DFT results

According to r²SCAN+rVV10, a P4₂/mnm RuO₂(101)/P2₁2₁2₁ BaSiO₃(001) stack has a minimum atom–atom distance between film and substrate of 2.17 Å and an interface dipole potential step ΔV of 2.25 eV.